{"compound": "trigonal PbZnTe2", "space_group": "P3m1, trigonal", "method": "LDA", "remark": "without LO-TO splitting", "highest-frequency Γ mode without LO–TO splitting [cm^-1]": 220}
{"compound": "Mo4CuAl3", "space_group": "P3m1", "method": "SevenNet-l3i5 (machine-learned potential)", "remark": "without LO-TO splitting", "highest-frequency Γ mode without LO–TO splitting [cm^-1]": 366}
{"compound": "tetragonal Ba2P", "space_group": "I4/mmm, tetragonal", "system": "at the lattice parameters of Ba2As", "method": "PET-MAD-S 1.6 (machine-learned potential)", "remark": "without LO-TO splitting", "highest-frequency Γ mode without LO–TO splitting [cm^-1]": 200}
{"compound": "cubic MoRuNiAl", "space_group": "F-43m, cubic", "system": "at the lattice parameters of TiRuNiAl", "method": "PET-OMat-S (machine-learned potential)", "remark": "without LO-TO splitting", "highest-frequency Γ mode without LO–TO splitting [cm^-1]": 305}
{"compound": "Bi4O7", "space_group": "P-1", "system": "-1% biaxial strain in the (001) plane", "method": "PBEsol", "remark": "without LO-TO splitting", "highest-frequency Γ mode without LO–TO splitting [cm^-1]": 624}
{"compound": "trigonal LiPt2Au9", "space_group": "P-3m1, trigonal", "method": "PBEsol", "remark": "without LO-TO splitting", "highest-frequency Γ mode without LO–TO splitting [cm^-1]": 292}
{"compound": "hexagonal TiRhP", "space_group": "P-62m, hexagonal", "method": "MACE-MPA-0 (machine-learned potential)", "remark": "without LO-TO splitting", "highest-frequency Γ mode without LO–TO splitting [cm^-1]": 324}
{"compound": "Ba4BiTe2Br", "space_group": "I4/mmm", "method": "PET-OMat-S (machine-learned potential)", "remark": "without LO-TO splitting", "highest-frequency Γ mode without LO–TO splitting [cm^-1]": 96}
{"compound": "cubic KNa2Sb", "space_group": "Fm-3m, cubic", "method": "PBEsol", "remark": "without LO-TO splitting", "highest-frequency Γ mode without LO–TO splitting [cm^-1]": 146}
{"compound": "trigonal CsSrBiBr6", "space_group": "P312, trigonal", "method": "r2SCAN", "remark": "without LO-TO splitting", "highest-frequency Γ mode without LO–TO splitting [cm^-1]": 159}
{"compound": "orthorhombic germanium(IV) oxide", "space_group": "Ibam, orthorhombic", "system": "under 6 GPa", "method": "PET-MAD-S 1.6+D3(BJ) (machine-learned potential)", "remark": "without LO-TO splitting", "highest-frequency Γ mode without LO–TO splitting [cm^-1]": 829, "observed": "GeO2 (rutile, P42/mnm) at ambient pressure: highest zone-centre phonon 870 cm⁻¹ (single crystal, B2g, Raman)"}
{"compound": "tetragonal K2AgSbO4", "space_group": "I-4, tetragonal", "system": "-2% biaxial strain parallel to (001)", "method": "PBEsol", "remark": "without LO-TO splitting", "highest-frequency Γ mode without LO–TO splitting [cm^-1]": 668}
{"compound": "orthorhombic Mg3Y6Cu2Ni", "space_group": "Cmmm, orthorhombic", "system": "-1% biaxial strain parallel to (010)", "method": "PET-OMat-S (machine-learned potential)", "remark": "without LO-TO splitting", "highest-frequency Γ mode without LO–TO splitting [cm^-1]": 234}
{"compound": "orthorhombic ordered Hg0.5Cd0.5Se", "space_group": "Pmc2_1, orthorhombic", "method": "Stillinger-Weber (force field)", "remark": "without LO-TO splitting", "highest-frequency Γ mode without LO–TO splitting [cm^-1]": 244}
{"compound": "orthorhombic Y2S2Se", "space_group": "Immm, orthorhombic", "system": "shear strain of +6.75% between the [010] and [100] directions", "method": "PBEsol", "remark": "without LO-TO splitting", "highest-frequency Γ mode without LO–TO splitting [cm^-1]": 306}
{"compound": "tetragonal MoPdZn2", "space_group": "P4/mmm, tetragonal", "method": "PBEsol", "remark": "without LO-TO splitting", "highest-frequency Γ mode without LO–TO splitting [cm^-1]": 238}